DFT results

1. Fddd TiGe2(010) on Fm-3m Au(111): r²SCAN+rVV10 work of interfacial separation 2.31 J/m2, shortest film–substrate distance 2.50 Å, contact potential difference -0.614 eV
2. LiF(001) with a Ca(111) overlayer: r²SCAN+rVV10 (remark: this method failed a lab check: a work of adhesion's change between two substrates) work of separation (WoS) 0.130 J/m2, adhesion work (no more than twice the surface energy of the metal) 0.135 J/m2, contact angle 140 degrees
3. film of Pnma ZrGe(110) on I-42d MgSiAs2(110): r²SCAN+rVV10 with HSE06 band edges (remark: this method failed a lab check: a barrier's change between two metals on one substrate) Schottky barrier Φ_n 0.952 eV, Schottky barrier Φ_p 0.804 eV
4. Fm-3m Au(111) on P63/mmc LiNbO2(0001): r²SCAN+rVV10 shortest film–substrate distance 2.80 Å, interface dipole barrier 3.66 eV
5. Pm-3m LiTl(100) on an I4_1/amd YVO4(110) substrate: r²SCAN+rVV10 (remark: this method failed a lab check: work of separation) work of interfacial separation 1.12 J/m2
6. Ru3Cr/ZrO2: r²SCAN (remark: a learned potential made the glass; this method failed a lab check: effective work function on HfO₂) effective work function 4.33 eV
7. C5 Ta2 Ti4 [C2/m]: r²SCAN cell volume per atom 11 A^3/atom
8. LiGaO2(010) with a Pt(001) overlayer: r²SCAN+rVV10 (remark: this method failed a lab check: a work of adhesion's change between two substrates) work of separation (WoS) 1.67 J/m2, adhesion work (no more than twice the surface energy of the metal) 1.67 J/m2, contact angle 109 degrees